{"formula": "bixbyite In2O3", "sg": "Ia-3", "case": "substitutional Li on the In site (LiIn), charge -1, spin 1/2, on the In site with 6 O at a mean 2.19 Å, about C1 symmetry, nucleus: O with 1 Li at 2.09 Å and 3 In at 2.15 to 2.18 Å, 2.92 Å from the atom with the most spin", "xc": "DFT-HSE06", "remark": "this charge is never the stable one", "net p-electron spin within the atom's projector augmented-wave sphere [electrons]": 0.032}
{"formula": "dissociation of SiI2N(C(CH3)(NCH(CH3)2))(CH(CH3)2)* into SiIN(C(CH3)(NCH(CH3)2))(CH(CH3)2)* and I* on Co/Si-terminated CoSi(100)", "xc": "r2SCAN+rVV10//rev-vdW-DF2", "remark": "not checked against measurements; the slab's lower magnetic state isn't used", "reaction energy for separately adsorbed reactants and products [eV]": -0.69}
{"formula": "InGaZnO4 in the amorphous phase", "case": "O atom (bonded to 2 In and 1 Ga; 2.96 Å from the defect) at an O vacancy (charge 0; the missing O was bonded to 2 Ga and 1 Zn; nearest metals Ga at 1.4 Å, Ga at 1.5 Å, Zn at 2.8 Å, In at 2.9 Å and In at 3.4 Å)", "xc": "DFT-r2SCAN", "remark": "not checked against measurements; a learned potential made the glass; includes a lasting rearrangement of the glass; with the core hole its sign may differ", "initial-state O 1s core-level binding energy shift relative to the O average in the defect-free film [eV]": -0.43, "initial-state chemical shift of the O 1s XPS binding energy from the same atom's defect-free value [eV]": 0.07}
{"formula": "gaseous ZnEt2(PMe3)", "case": "name: diethyl(trimethylphosphine)zinc", "xc": "ωB97M-V//ωB97X-D3(BJ)", "remark": "not checked against measurements; the ion is at best metastable", "anion vertical detachment energy (anion consists of loosely bound fragments) [eV]": 0.26}
{"formula": "Al(CH3CH(CH2)CH3)Cl adsorbed on Al-terminated θ-CuAl2(001)", "xc": "optB88-vdW//rev-vdW-DF2", "remark": "the same calculation in rev-vdW-DF2 missed its lab check", "E_f (vs. Al(s), CH4(g), HCl(g), H2(g)) [eV]": 0.00}
{"formula": "Mo adatom on free-standing monolayer 2H-WS2", "xc": "DFT-HSE06", "remark": "the same atoms are lower as another defect; such sites, shapes and spins missed their lab check", "total spin magnetisation (q = +1) [μ_B]": 5, "d(Mo–S) to the nearest neighbour at q = +1 [Å]": 2.57, "Mo atom height h relative to the outer atomic plane of the sheet at charge +1 [Å]": 1.77, "Bader charge on Mo (q = +1) [e]": 0.85, "total spin magnetisation (q = 0) [μ_B]": 6, "d(Mo–S) to the nearest neighbour at q = 0 [Å]": 2.78}
{"formula": "isolated neutral Be–Os atom pair", "case": "zero of energy at infinitely separated atoms, lowest electronic state obtained", "xc": "scalar-relativistic ωB97M-V", "remark": "not checked against measurements; lacks spin-orbit coupling, which matters here", "potential energy of interaction with the atoms 0.7 Å apart [eV]": 158.7, "potential energy of interaction with the atoms 0.8 Å apart [eV]": 94.61, "potential energy of interaction with the atoms 0.9 Å apart [eV]": 57.15, "potential energy of interaction with the atoms 1 Å apart [eV]": 35.33, "potential energy of interaction with the atoms 1.1 Å apart [eV]": 21.93, "potential energy of interaction with the atoms 1.2 Å apart [eV]": 13.64}
{"formula": "strontium-doped tetragonal ZrO2 (P42/nmc) with a dopant cation fraction of 6.25%, compensating oxygen vacancies at a site fraction of 3.12% and the dopants filling neighboring cation planes one by one along the polar phase's c direction", "case": "variable-cell relaxation to zero stress, Zr30Sr2O62 supercell", "xc": "DFT-HSE06", "remark": "not checked against measurements; the tetragonal cell is distorted, and is tetragonal only on average", "theoretical band gap (counting any defect levels) [eV]": 5.37}
{"formula": "rutile modification of TiO2", "case": "(110) film at -2% biaxial strain, space group Imma, the ideal rutile cell's axes a ≤ b", "xc": "PBEsol on r2SCAN+rVV10 geometries", "remark": "this method missed its lab check", "a-axis high-frequency permittivity ε_∞": 7.09, "optical dielectric constant along the b axis": 7.09, "optical-frequency dielectric constant for E ∥ c": 8.49}
{"formula": "the gas-phase dissociation AlMe3(py)⁻ → AlMe3⁻ + pyridine", "case": "py: pyridine", "xc": "ωB97M-V//ωB97X-D3(BJ)", "remark": "not checked against measurements", "0 K dissociation energy [eV]": 2.05}
{"formula": "a shorted capacitor of wurtzite Al0.67Sc0.33N (0001) between Ir(111) electrodes", "case": "8 cation planes thick, ordered alloy with zigzag chains of the rarer cation, fcc Ir strained to fit the film, abrupt single-domain model, planes counted from the interface that the polarization points away from", "xc": "r2SCAN+rVV10", "remark": "not checked against measurements", "cation ⟨q_Bader⟩ in cation layer 1 [e]": 2.21, "cation ⟨q_Bader⟩ in cation layer 2 [e]": 2.23, "cation ⟨q_Bader⟩ in cation layer 3 [e]": 2.23, "cation ⟨q_Bader⟩ in cation layer 4 [e]": 2.23, "cation ⟨q_Bader⟩ in cation layer 5 [e]": 2.23, "cation ⟨q_Bader⟩ in cation layer 6 [e]": 2.23}
{"formula": "InP (F-43m) with Ge on 3.7% of the P sites (7.3×10²⁰ cm⁻³)", "case": "periodic array of neutral dopants, at the undoped r2SCAN+rVV10 lattice, no spin-orbit coupling", "xc": "TASK on r2SCAN geometries", "remark": "not checked against measurements; the mass is rough, as the band is strongly mixed", "band velocity at the Fermi surface normalized to the undoped band's (corrected for the dopant array's band folding)": 0.97}
{"formula": "amorphous SiC:H dielectric whose H atomic fraction is 42% (represented by Si40C44H60)", "case": "reaction Si-CH3 + H2 → Si-H + CH4 of one molecule with one Si-CH3 bond, for cleavage of one typical Si–C bond of length 1.88 Å, Si center bound to 4 C, departing C bound to 3 H and 1 Si, angles at C of 109°, 112° and 113° to the bond", "xc": "transition-state theory on r2SCAN+rVV10", "remark": "not checked against measurements; the glass is a bond-switching model; other bonds change too; no tunnelling or back reaction", "base-10 logarithm of the ZPE-inclusive rate prefactor in s⁻¹ at 900 °C": 11.5}
{"formula": "tetragonal NbAl3", "sg": "I4/mmm", "case": "interstitial H atom (H_i), most stable position, H coordination: 1 Nb + 4 Al, H source: H2(g)", "xc": "RPBE on rescaled r2SCAN geometries", "remark": "not checked against measurements", "E_sol (no ZPE) [eV]": 0.64, "E_sol incl. r2SCAN ZPE [eV]": 0.69}
{"formula": "pseudomorphic vanadium on gold (110)", "xc": "DFT-PBEsol", "remark": "the same calculation in r2SCAN+rVV10 missed its lab check on wetting; the program warned about an electronic state", "binding energy per atom of the first monolayer relative to free atoms (positive = bound) [eV]": 4.97}
{"formula": "amorphous SiO2 with 4.1 OH/nm²", "case": "band of the wag of CH2 bonded to C and N (2 modes per cell) at the reacting site after the step O-H* + O-Hf(NEtMe)3* → (O)2Hf(NEtMe)2* + HNEtMe (earlier: Hf(NEtMe)4 binds at O-H and loses NEtMe as HNEtMe), computational cell 1.5 nm² in area", "xc": "DFT-PBEsol", "remark": "not checked against measurements; one small patch, and a learned potential made the glass; the product may have lower forms; rough, from few k-points", "in-plane IR intensity per cell (x + y) [km/mol]": 21}
{"formula": "gaseous AlF2(py)", "case": "name: difluoro(pyridine)aluminium", "xc": "ωB97M-V//ωB97X-D3(BJ)", "remark": "not checked against measurements; a ground state's spin is unsure; spin-contaminated", "adiabatic electron affinity EA_ad [eV]": 1.02}
{"formula": "loss of one H atom from adsorbed CH2CCH2 to the Mo(321) surface, leaving CH2CCH* and H*", "xc": "optB88-vdW//rev-vdW-DF2", "remark": "the same calculation in rev-vdW-DF2 missed its lab check", "intrinsic activation energy of the surface step, from the adsorbed reactant [eV]": 0.40, "TS energy vs. gas-phase reactant [eV]": -2.40}
{"formula": "4H-SiC", "case": "substitutional Cu on the Si site (CuSi), at the h site of Si, total magnetic moment 3 μ_B for q = 0 and 2 μ_B for q = -1", "xc": "DFT-r2SCAN", "remark": "such barriers missed their lab check, and real ones can be far lower", "electron capture barrier from Marcus theory (initial charge state 0) [eV]": 1.97, "E_b,p (classical, CC diagram, q = -1 before capture) [eV]": 0.63, "Marcus barrier for hole capture in charge state -1 [eV]": 0.53}
{"formula": "non-crystalline In-Zn oxide of metal composition In:Zn = 1:5", "case": "O atom (bonded to 1 In and 3 Zn at 1.96 to 2.13 Å) (the lower in coupling of 2 such), melt-quench model no. 2, without defects", "xc": "DFT-r2SCAN", "remark": "such values missed their lab check; a learned potential made the glass", "¹⁷O quadrupole coupling constant (C_Q) [MHz]": -2.55, "electric-field-gradient (EFG) asymmetry η": 0.31}
{"formula": "cubic PdSbTe", "sg": "P213", "case": "r2SCAN-optimized geometry", "xc": "r2SCAN with spin–orbit coupling + Boltzmann transport with a constant mean free path", "remark": "the same calculation in r2SCAN missed its lab check; the mean Hall coefficient's sign depends on the scattering that is assumed", "weak-field ordinary Hall coefficient at 295 K [×10⁻¹⁰ m³/C]": 0.903}
{"formula": "gaseous Ru(dmae)", "case": "name: (2-dimethylaminoethoxo)ruthenium", "xc": "ωB97M-V without VV10//ωB97X-D3(BJ)", "remark": "a ground state's spin is unsure", "dipole moment [D]": 4.38}
{"formula": "amorphous InGaZnO_x (In/Ga/Zn molar ratio 3/1/1)", "case": "Zn atom (bonded to 4 O at 1.93 to 2.06 Å), melt-quench model no. 2, without defects", "xc": "DFT-r2SCAN", "remark": "such values missed their lab check; a learned potential made the glass", "QCC C_Q for Zn-67 [MHz]": 21.9, "electric-field-gradient (EFG) asymmetry η": 0.14}
{"formula": "amorphous SiBCN with 8 at.% H (Si28B24N54C8H10 model)", "case": "one He atom, most stable location in one simulation box, center-to-nearest-atom distance in undisturbed glass: 3.08 Å, shortest contact: He···H 3.08 Å", "xc": "r2SCAN+rVV10", "remark": "not checked against measurements; the glass is a bond-switching model", "gas insertion energy E_ins (w.r.t. the free gas, negative for binding) [eV]": -0.04, "ZPE term in the dissolution energy [eV]": 0.01}